First-principles data

Ti8TaW11N20 (space group Pm), neutral N vacancy, N-rich by r2SCAN => formation enthalpy 0.85 eV